{"compound": "reaction step from MoO2Br2* and Si(CH3)3* to MoO2Br* and SiBr(CH3)3* on the Mo(110) facet", "method": "harmonic transition-state theory on optB88-vdW//rev-vdW-DF2", "remark": "the same calculation in rev-vdW-DF2 missed its lab check on barriers; the saddle is only one stage's, and another may be higher; DFT didn't follow the whole path", "log10 of the site-normalized forward rate constant in s⁻¹ at unit coverages, 200 °C": -8.6, "log10 of the site-normalized forward rate constant in s⁻¹ at unit coverages, 300 °C": -4.6, "log10 of the site-normalized forward rate constant in s⁻¹ at unit coverages, 400 °C": -1.8, "base-10 logarithm of the per-site reverse rate constant in s⁻¹ at 300 °C and unit coverages": 6.0}
{"compound": "CCHCHCHCHC_ad → 2 CHCHC_ad on Ru(10-15)", "method": "harmonic transition-state theory on rev-vdW-DF2", "remark": "this method missed its lab check on barriers", "log10 of the forward rate coefficient in s⁻¹ at 200 °C": 5.8, "log10 of the forward rate coefficient in s⁻¹ at 300 °C": 7.1, "log10 of the forward rate coefficient in s⁻¹ at 400 °C": 8.0, "base-10 logarithm of the per-site reverse rate constant in s⁻¹ at 300 °C and unit coverages": 5.2}